Calculated properties

[LAK with a full core hole on r²SCAN geometries] amorphous InGaZnO4 (cooled at 3 K/ps), O atom (neighbours Ga at 1.86 Å (which has 5 O), Zn at 1.88 Å (5 O), In at 2.10 Å (6 O), Zn at 2.15 Å (5 O)), defect-free, quenched sample 3, 1 eV broadening, energy scale calibrated to ZnO's measured peak (remark: such values missed their lab check; a learned potential made the glass): O K-edge onset energy (σ = 0.25 Mb) = 532.31 eV, centre of gravity of the oxygen K-edge X-ray absorption spectrum over 528–548 eV = 539.42 eV, O K-edge NEXAFS peak position (1st of 3) = 534.3 eV, position of the 2nd of 3 oxygen K-edge absorption peaks = 539.0 eV, O K-edge XAS peak energy E_peak (3rd of 3) = 541.3 eV